Simulation summary

Fe3Li2Ni9P3Si4 in P-6 / r2SCAN / calculated density: 6.09 g cm⁻³ / cohesive energy per atom: 4.70 eV/atom / DOS at EF: 0.433 per eV per atom